compound; space group; method; remark; net magnetic moment [μB/atom]
Sn5Se7; C2/m; HSE06; -; 0.0
ilmenite-type zinc metagermanate; -; rev-vdW-DF2; -; 0.0
LaNi2In2; C2/m; r2SCAN; -; 0.0
Ta3Al; Cmcm; revTPSS; -; 0.0
LuN; Fm-3m; r2SCAN; -; 0.0
Tm4NiTl; F-43m; r2SCAN; 4f moments left out; 0.0
MgHg2BeO4; I-42m; r2SCAN; -; 0.0
BiClF8; P-1; HSE06+D3; -; 0.0
Mn3Se2S4; Pbca; r2SCAN; -; 0.0
Bi2O2Te; I4/mmm; r²SCAN+rVV10; -; 0.0
LiSn4Se5; C2/m; r²SCAN+rVV10; -; 0.0
kalistrontite (potassium strontium sulfate); -; r2SCAN; -; 0.0